Task: estimate the r2SCAN result for Hf on top of CdSe(0001).
Answer: specific interfacial energy -0.763 J m⁻²

Task: estimate the r2SCAN result for Pt on top of InGaAs2(110).
Answer: specific interfacial energy -0.556 J m⁻²